First-principles data

compound & space group & system & method & remark & result \\
\hline
triclinic zinc metasilicate (ZnSiO3) & P-1 & neutral O monovacancy (site 2 of 3), 30-atom host supercell, chemical potentials taken from the elemental phases & GGA-PBE & doubtful: it includes the strain energy of another functional's geometry & formation energy 4.93 eV \\
W4S7Se & Pm & - & GFN1-xTB (tight binding) & - & theoretical maximum bandgap in the neighbourhood of the Fermi energy 1.724 eV; theoretical energy gap between occupied and unoccupied states 1.724 eV \\